Within HSE06, SbAsO4 (space group P21/c) is found to have a magnetic moment of 0.00 Bohr magnetons per atom.
YCr<sub>7</sub>Sn<sub>8</sub>TaAs<sub>7</sub>O<sub>48</sub> (space group Cmm2) was studied in r2SCAN+U (remark: the magnetic order is undecided), where its magnetic moment equals 0.04 Bohr magnetons per atom.
KMg<sub>3</sub>AlGe<sub>3</sub>O<sub>10</sub>(OH)F (space group P1) was studied in r2SCAN, where its magnetic moment equals 0.00 Bohr magnetons per atom.
Within r2SCAN, Ca<sub>4</sub>SnAs<sub>4</sub> (space group P-43n) is found to have a magnetic moment of 0.00 Bohr magnetons per atom.
Within r2SCAN+rVV10, UO<sub>2</sub>Cl<sub>2</sub> (space group Pnma) is found to have a magnetic moment of 0.00 Bohr magnetons per atom.
Sr2Si3O8 (space group P21/c) was studied in HSE06, where its magnetic moment equals 0.00 Bohr magnetons per atom.
In<sub>2</sub>Zr<sub>9</sub>N<sub>8</sub> (space group P-3m1) was studied in r2SCAN, where its magnetic moment equals 0.00 Bohr magnetons per atom.
Sc<sub>3</sub>B<sub>4</sub>Br (space group R-3m) was studied in r2SCAN, where its magnetic moment equals 0.00 Bohr magnetons per atom.
Within r2SCAN, Sc<sub>6</sub>Fe<sub>2</sub>Al (space group Immm) is found to have a magnetic moment of 0.24 Bohr magnetons per atom.
Hf<sub>7</sub>Rh<sub>2</sub>B<sub>11</sub> (space group Cmcm) was studied in r2SCAN, where its magnetic moment equals 0.00 Bohr magnetons per atom.
Within r2SCAN, Cu<sub>2</sub>Cr<sub>3</sub>IrSe<sub>8</sub> (space group P4<sub>3</sub>32) is found to have a magnetic moment of 0.56 Bohr magnetons per atom.
Sc<sub>3</sub>Pt<sub>7</sub>Si<sub>4</sub> (space group C2/m) was studied in r2SCAN, where its magnetic moment equals 0.00 Bohr magnetons per atom.